First-principles data

DFT-r2SCAN run on amorphous In-Ga oxide (In:Ga = 1:5), Ga atom (neighbours O at 1.84, 1.85, 1.87 and 1.87 Å; nearest metal Ga at 3.04 Å; 4.63 Å from the defect) at an O vacancy (charge +1; the missing O was bonded to 1 In and 2 Ga; nearest metals In at 2.1 Å, Ga at 2.2 Å, Ga at 2.4 Å, Ga at 2.8 Å and Ga at 2.8 Å) (remark: a learned potential made the glass; this form is never the stable one in HSE06) finished: net s spin on the atom (in its PAW sphere) = 0.005 electrons, net p spin on the atom (in its PAW sphere) = 0.004 electrons, net d spin on the atom (in its PAW sphere) = 0.001 electrons
DFT-HSE06 run on N on O's site near the interface of amorphous HfO2 on amorphous In3GaZn2O8, 2.6 Å into the amorphous In3GaZn2O8 from interface 1, at a site bonded to 3 In + 1 Zn (remark: one site in one model; a metastable level; the glass itself may hold the carrier; includes a wider rearrangement of the stack; not converged with the cell's size; its depth differs with its charge; this method missed its lab check; includes rebonding) finished: vertical level above valence band of amorphous In3GaZn2O8 (charge +2 to +3) = -0.21 eV, relaxation energy after the vertical transition (charge +2 to +3) = 2.41 eV, mass-weighted displacement ΔQ between the charge states (+3/+2) = 27.6 amu^½ Å
HSE06 on r2SCAN geometries run on amorphous oxide of In and Zn in the atomic ratio 1:3, O atom (bonded to 2 In and 2 Zn; 3.71 Å from the defect) at an O vacancy (charge +2; the missing O was bonded to 1 In and 3 Zn; nearest metals Zn at 2.3 Å, Zn at 2.3 Å, Zn at 2.5 Å, In at 2.5 Å and Zn at 3.1 Å) (remark: such values missed their lab check; a learned potential made the glass; includes a lasting rearrangement of the glass; the sign means little, as η is near 1) finished: quadrupole coupling C_Q of ¹⁷O = 2.40 MHz
rev-vdW-DF2//r2SCAN+rVV10 run on Si₂Cl₆ on the fluorinated (111) surface of bixbyite In₂O₃ carrying 3.4 bridging F atoms per nm², coverage 0.56 per nm², intact (remark: not checked against measurements; at best metastable, as a reacted form is lower in r2SCAN+rVV10; a bond of the surface opens) finished: adsorption energy (negative if bound) = -0.95 eV
r2SCAN+rVV10 run on short-circuited capacitor of tetragonal P4mm KNbO₃(001) with Ir-terminated IrAl(001) electrodes, 16 cation planes thick, ending in NbO2 below and KO above, CsCl-type IrAl strained to fit the film, abrupt single-domain model, polarized toward the top interface, reached by spontaneous reversal from the opposite polarity, at the interface that the polarization points toward (remark: not checked against measurements; the electrode is strained by up to 6.1%) finished: areal density of contacts from the film's O to the electrode's Ir = 6.3 per nm², shortest length of contacts from the film's O to the electrode's Ir = 2.20 Å, mean length of contacts from the film's O to the electrode's Ir = 2.20 Å, areal density of contacts from the film's K to the electrode's Ir = 31.7 per nm², shortest length of contacts from the film's K to the electrode's Ir = 2.67 Å, mean length of contacts from the film's K to the electrode's Ir = 3.52 Å
HSE06 on r2SCAN+rVV10 geometries run on WS₂ (2H polytype, P63/mmc) containing 7.7×10²⁰ Os atoms per cm³ on 4.17% of its W lattice sites, bulk layered crystal, periodic array of neutral dopants, at the undoped r2SCAN+rVV10 lattice, site symmetry mm2, no spin-orbit coupling (remark: not checked against measurements; the valence band edge is ill-defined) finished: calculated mean energy of the impurity band in the gap (above the valence band edge) = 0.27 eV, calculated bottom of the impurity band in the gap (above the valence band edge) = 0.18 eV, calculated top of the impurity band in the gap (above the valence band edge) = 0.33 eV, filling of the impurity band in the gap = 100 %, share on Os of the impurity band in the gap = 21 %, share on Os's neighbors of the impurity band in the gap = 12 %
DFT-HSE06 run on Hf-for-Si substitution near the HfO₂/Si(001) interface, 1.3 Å into the Si from interface 2, the lower (001) face of Si against HfO2, at a site bonded to 4 Si (remark: one site in one model; its depth differs with its charge) finished: net spin moment (charge state +2) = 0.00 μB, length of the Hf atom's shortest bond, to O (charge state +2) = 1.933 Å, intrinsic atomic orbital (IAO) charge of the Hf atom (charge state +2) = 1.11 e
HSE06 on r2SCAN+rVV10 geometries run on tetragonal (P42/nmc) HfO2 with Ba on 3.12% of the cation sites and Ta on 6.25% of the cation sites, stress-free, one quasi-random Hf29Ta2BaO64 cell (remark: not checked against measurements; the tetragonal cell is distorted, and is tetragonal only on average) finished: calculated band gap (counting any defect levels) = 5.41 eV
DFT-r2SCAN run on gallium on the arsenic site near the interface of Al₂O₃ on cation-terminated In₀.₅Ga₀.₅As(001), 2.6 Å into the In0.5Ga0.5As from interface 1, the upper cation-terminated (001) face of In0.5Ga0.5As against Al2O3, at a site bonded to 2 Ga + 2 In, Fermi level at the VBM of In0.5Ga0.5As, against α-Ga and grey As (remark: one site in one model; includes a wider rearrangement of the stack; not converged with the cell's size; not checked against measurements) finished: formation energy (charge 0) = 1.28 eV
rev-vdW-DF2//r2SCAN+rVV10 run on solid MnCl₂ in R-3m, etch reaction MnCl2(s) + 2 SMe2(g) → MnCl2(SMe2)2(g) (remark: only r2SCAN+rVV10 has a lab check's verdict) finished: overall reaction energy per atom removed = 0.19 eV
DD-RSH-CAM run on α-GeSe in Pnma, Gd on Ge's site finished: distance from the Gd atom to its nearest neighbour, Se (charge +1) = 2.88 Å, displacement of the Gd atom from the lattice site (charge +1) = 0.61 Å
ωB97M-V/C-PCM//B3LYP-D4 with no outer waters and a literature proton hydration energy run on acid dissociation [Ga(C₁₀H₁₃N₂O₈)(H₂O)] ⇌ [Ga(C₁₀H₁₂N₂O₈)]⁻ + H₂O + H⁺ in aqueous solution, ligand, in any protonation state: ethylenediaminetetraacetate (remark: the same calculation in ωB97M-V/SMD missed its lab check) finished: pKa at 25 °C = -6.7
HSE06 on r2SCAN geometries run on amorphous oxide of In and Ga in the atomic ratio 1:1, O atom (bonded to 3 In and 1 Ga; 3.72 Å from the defect) at an O vacancy holding one H (charge -1; as H on metal; the missing O was bonded to 2 In and 2 Ga; nearest metals Ga at 2.3 Å, In at 2.3 Å, Ga at 2.5 Å, In at 2.7 Å and Ga at 2.8 Å) (remark: such values missed their lab check; a learned potential made the glass; it may ionize in a larger cell; metals trap two of the electrons, and in HSE06 such forms are almost never as stable as charge +1) finished: quadrupole coupling C_Q of ¹⁷O = 2.42 MHz
DFT-r2SCAN run on polar orthorhombic (Pca21) ZrO2 with Y on 3.12% of the cation sites and Cl on 1.56% of the anion sites, stress-free, one quasi-random Zr31YO63Cl cell (remark: not checked against measurements) finished: lattice constant a = 5.310 Å, lattice constant b = 5.099 Å, lattice constant c = 5.117 Å
rev-vdW-DF2 on r2SCAN+rVV10 geometries run on amorphous phase of CaMgSi₂O₆, reaction Mg-O + NH3 → Mg-NH2 + H-O of one molecule with one Mg-O bond, mean over 3 typical bonds (remark: the same calculation in r2SCAN+rVV10 missed its lab check on reaction energies; a learned potential made the glass; the search is unsure in glasses with a metal; many such bonds gave no path; at some sites the attacked bond doesn't fully break; at some sites the product is barely a minimum) finished: reaction energy (from the free gas and the empty glass, negative if favourable) = 1.77 eV
rev-vdW-DF2 run on atomic F on the Si-terminated hexagonal MoSi2(10-11) surface, 1.4 F atoms/nm², most stable site finished: largest displacement of a host atom = 0.16 Å, strain energy of the host lattice = 0.12 eV
rev-vdW-DF2 run on N–O bond scission of NO* to N* + O* over Rh(100) (remark: not checked against measurements) finished: reaction energy (each species adsorbed separately) = -0.97 eV
DFT-HSE06 run on cristobalite-like germanium(IV) selenide in I4̄2d, point defect Au_Ge, with the pure elements as reservoirs (remark: not checked against measurements) finished: formation energy with Fermi level at valence band top (charge -3) = 7.54 eV
optB88-vdW//rev-vdW-DF2 run on CH₃CH₂I* → CH₃CHI* + H* on Ru(0001) precovered with 5.9 CH₃/nm², 1.02 nm² cell (remark: the same calculation in rev-vdW-DF2 missed its lab check on clean surfaces' barriers; an adsorbed state may be short-lived; the barrier may be too high, as the path starts above the reactants' lowest state) finished: reverse activation barrier from the separately adsorbed products = 0.81 eV
HISS run on zinc-blende ZnS in F-43m, P on S's site, net spin 0 μB at charge +3 and 1 μB at charge +2 (remark: it has rearranged away from the named sites; one charge is never the lowest (negative U); this method missed its lab check) finished: transition level above valence band (+3/+2) = 0.33 eV, transition level below conduction band (+3/+2) = 3.59 eV
r2SCAN ΔSCF on r2SCAN+rVV10 geometries run on clean monoclinic HfO₂(1̄11) slab, C atom (bonded to H, 2 C and Mg; one of 3 alike) of intact adsorbed MgCp2, coverage 0.76 per nm² (remark: not checked against measurements; partly dissociated, with a bond stretched by over 18%) finished: core-level C 1s binding-energy shift (relative to C bonded to H, 2 C and Mg in gaseous MgCp2) = -0.69 eV, initial-state part of the C 1s shift (relative to C bonded to H, 2 C and Mg in gaseous MgCp2) = 0.59 eV, final-state (screening) part of the C 1s shift (relative to C bonded to H, 2 C and Mg in gaseous MgCp2) = -1.28 eV
r2SCAN on HSE06 geometries run on hafnium(IV) silicate (HfSiO₄) in I4₁/amd, Al_Si–F_O center, charge -1, spin 1/2, about Cs symmetry, nucleus: F with 1 Al at 1.74 Å and 2 Hf at 2.23 to 2.35 Å, part of the defect, 2.23 Å from the atom with the most spin (remark: this charge is never the stable one) finished: net spin on the atom (in its Voronoi cell) = 0.038 electrons
PBEsol ΔSCF on r2SCAN+rVV10 geometries run on hydroxylated hexagonal La2O3(0001), with 10.0 OH per nm², C atom (in C8H20N2OTa; bonded to N and 3 C) of the adsorbed product of the step O-Ta(NtBu)(NEt2)2* + H2O → O-Ta(NtBu)(NEt2)(OH)* + HNEt2 (earlier: Ta(NtBu)(NEt2)3 binds at O-H and loses NEt2 as HNEt2), coverage 0.83 per nm² (remark: not checked against measurements; one of several forms of this termination; the surface is metastable, as it has a lower form; the product may have lower forms; a little less sure, as it converged slowly) finished: core-level C 1s binding-energy shift (relative to C bonded to N and 3 C in gaseous Ta(NtBu)(NEt2)3) = -1.37 eV
r2SCAN ΔSCF on HSE06 geometries run on a-SiO₂/β-Ga₂O₃(2̄01), Ga atom (bonded to 4 O at 1.78 to 2.08 Å; 4.5 Å from the defect's centre; 1.2 Å into the β-Ga2O3 from the interface) at interstitial H (charge +1; 0.3 Å into the β-Ga2O3 from the interface) in a stack (remark: atoms' shifts narrowly missed their lab check; one small model of the interface; a lower structure may be missing) finished: core-level Ga 2p binding-energy shift (relative to the mean line inside the β-Ga2O3 without the defect) = 0.82 eV